Computed values

We ran PBEsol+D3(BJ) on the (010) surface plane of GeMg2O6Si (P21/c, monoclinic) (7.6-Å-thick slab) and found that its E_vac − E_CBM is 3.6 eV.

When the (100) surface of CsKS (P4/nmm) (12.6 Å film) is calculated with HSE06, the E_vac − E_CBM is 1.0 eV.

When the (11-20) surface plane of BaBr6Ca2 (P-31m, trigonal) (14.7-Å-thick slab) is calculated with WC, the E_vac − E_CBM is 2.6 eV.

When the (110) surface of SrH4N2 (I41/amd) (9.6 Å film) is calculated with LDA, the E_vac − E_CBM is 1.9 eV.

We ran r²SCAN on the (110) surface of ZrSnS4 (Imma) (5.1 Å film) and found that its E_vac − E_CBM is 4.7 eV.

We ran LDA on a free-standing 2D crystal of BiSb3Te6 (Pm, monoclinic) (1-layer slab) and found that its E_vac − E_CBM is 4.5 eV.

When a free-standing 2D crystal of In2S3 (Pbam, orthorhombic) (2-layer) is calculated with r2SCAN+D3(BJ)-ATM, the E_vac − E_CBM is 4.5 eV.

When the (11-20) surface plane of beta-CN2Sr (5.9-Å-thick slab) is calculated with PBEsol, the E_vac − E_CBM is 1.5 eV.

We ran LDA on the (11-20) surface plane of ordered Ga0.5Al0.5P (R-3m, rhombohedral) (3.8-Å-thick slab) and found that its E_vac − E_CBM is 4.6 eV.

We ran PBEsol on the (11-20) surface plane of Cl6MnSnTl2 (R-3, rhombohedral) (7.4-Å-thick slab) (remark: not the ground state) and found that its E_vac − E_CBM is 3.8 eV.

When the (001) surface plane of scheelite O4RbRe (13.0-Å-thick slab) is calculated with AM05, the E_vac − E_CBM is 3.1 eV.

When the (11-20) surface plane of La2O6PtZn (R-3, rhombohedral) (11.4-Å-thick slab) is calculated with HSE06, the E_vac − E_CBM is 4.2 eV.